- 4H-SiC, P_Si-P_C associate, hexagonal C site plus cubic (k) Si site, M(q = +1) = 1 μ_B, M(q = 0) = 0 μ_B: HISS (remark: one charge is never the lowest (negative U); such barriers missed their lab check, and real ones can be far lower) activation barrier for capture of an electron at charge +1, Marcus model 0.00 eV, nonradiative hole capture barrier in the Marcus approximation, charge state 0 before capture 1.24 eV
- alpha-quartz SiO2 (P3221), C on Si's site next to F on O's site, net spin 0 μB at charge +1 and 1 μB at charge 0, in a metastable form at charge +1: DD-r2SCAN (remark: it has rearranged away from the named sites; other motions may carry the capture; such barriers missed their lab check, and real ones can be far lower) activation barrier for capture of an electron at charge +1, Marcus model 0.25 eV